First-principles data

With rev-vdW-DF2, we obtain for solid Re(C10H8N)(CO)3 (C10H8N has SMILES C1=C[N-]C(=C2C=CC=C2)C=C1) (molecular crystal, space group P21/c, 4 formula units per primitive cell) (remark: this method missed its lab check on differences between like compounds) a ZPE(gas) − ZPE(crystal) of -4.3 kJ mol⁻¹.

Calculations on a Ge-on-La substitution complexed with a N-on-O substitution in hexagonal La2O3 (in its lowest form at each charge) with DD-r²SCAN (remark: not checked against measurements) yield a lowest principal value of the force dipole tensor at defect charge q = +2, Fermi level at the top of the valence band (positive when it dilates the crystal) of -11.1 eV, a P2 (principal elastic dipole components ordered P1 ≤ P2 ≤ P3, positive = expansive), q = +2, EF = E_VBM of -3.1 eV and a largest principal value of the elastic dipole tensor in charge state +2 with the Fermi level at the VBM (positive for lattice expansion) of 4.4 eV.